orthorhombic VTaSe4 [Cmmm] by WC => net magnetization 0.29 Bohr magnetons per atom
(11-20) trigonal Rb2LiFeF6 surface [P-3m1], 9.1 Å film by GGA-PBEsol => net magnetization 0.50 Bohr magnetons per atom
Co2B [I4/mcm], (101) surface, 4.8 Å film by DFT-LDA => net magnetization 0.67 Bohr magnetons per atom
(1 1 0) tetragonal NiAu surface [P4/mmm], 8.3 Å film by GGA-PBE => net magnetization 0.22 Bohr magnetons per atom
KNdO2 [R-3m] by GGA-PBE => net magnetization 0.75 Bohr magnetons per atom
(11-20) rhombohedral CuCrS2 surface [R3m], 7.0 Å film by LDA+U => net magnetization 0.75 Bohr magnetons per atom
(1 1 1) fcc Co surface, 18.0 Å film by GGA-PBEsol => net magnetization 1.64 Bohr magnetons per atom
In, (001) slab, about 7 Å thick, with Fe for the outermost In by optB86b-vdW => net magnetization 1.25 Bohr magnetons per atom
tetragonal MnFeNi [I4mm] by GGA-PBE (remark: not the ground state) => net magnetization 1.25 Bohr magnetons per atom
(1 1 0) L10-ordered MnGa surface, 5.8 Å film by GGA-PBE => net magnetization 1.51 Bohr magnetons per atom
VCrBr5Cl, isolated sheet by HSE => net magnetization 0.62 Bohr magnetons per atom
cubic ZnNi3O4 [Pm-3m] by GGA-PBEsol (remark: not the ground state) => net magnetization 0.42 Bohr magnetons per atom